Task: estimate the r²SCAN+rVV10 result for the etch step *NbOCl2 + *Cl → NbOCl3(g) (the Nb is an adatom, and takes Cl from the terrace) on (110) surface of niobium carrying 3.3 Cl per nm² on the terrace (1.23 nm² cell) (remark: the saddle may be that of another motion).
Answer: Nb-Cl distance at the transition state (a bond that the reaction forms) 3.76 Å, Nb-Cl distance at the transition state (a bond that the reaction breaks, shorter of two) 2.57 Å, Nb-Cl distance at the transition state (a bond that the reaction breaks, longer of two) 3.75 Å and lower bound on the transition state's imaginary frequency 89 cm-1